At the PBEsol ΔSCF on r2SCAN+rVV10 geometries level, a surface N atom (bonded to 2 Si, and to Al of the adsorbate; 0.4 Å below the adsorbate-free surface's top heavy atom; one of 3 alike) beside reacted AlMe2Cl (split into Al (on N), 2 × CH3 (on Si) and Cl (on Si)) on clean β-Si<sub>3</sub>N<sub>4</sub>(0001) surface (adsorbed at a surface density of 0.67 × 10¹⁴ per cm²) (remark: its lab check passed, but had no case like this; the surface is metastable, as it has a lower form; other products may be lower) shows a N 1s core-electron binding energy (CEBE) from the adsorbate-free substrate's vacuum level on a scale anchored to one measured line of 402.69 eV and a ΔBE(N 1s) vs. the substrate peak of -0.12 eV. At the r2SCAN ΔSCF on r2SCAN+rVV10 geometries level, an N atom (in a molecule with no bond to the surface; bonded to 2 C and Si; accepting an H bond from O; one of 2 alike) of intact adsorbed SiH2(NEt2)2 on hydroxylated α-cristobalite SiO<sub>2</sub>(101) (single silanols, 4.9 OH/nm²) (adsorbed at a surface density of 0.61 × 10¹⁴ per cm²) (remark: its lab check passed, but had no case like this) shows a N 1s core-electron binding energy (CEBE) from the adsorbate-free substrate's vacuum level on a scale anchored to one measured line of 404.21 eV.